Simulation summary

1. RhBaAsF (P4/nmm): r2SCAN real part ε1 of the complex permittivity for 633 nm light 11, imaginary relative permittivity (2nk) at 633 nm 5.6